First-principles data

Compound	Space group	Case	Functional	Calculated band-gap energy [eV]
HfTiNbN₃	I4mm	at a pressure of 3 GPa	HSE	0.0
Ni₂AgSn	P6₃/mmc	in the Ni₂InSn lattice	HSE	0.0
SrGa₂S₂Se₂	Cccm	-	r2SCAN+D4	2.6
NiCuTe	F4̄3m	at a pressure of 10 GPa	HSE	0.0
W₂VSi₆	Fmmm	-	HISS	0.0
ordered ZnSnAs₀.₅Sb₁.₅	C2	-	vdW-DF3-opt2	0.0
Ca₂Pd	I4/mcm	-	BEEF-vdW	0.0
In₄Ga₂P₃As₃	P3m1	at a pressure of 2 GPa	r2SCAN50	3.2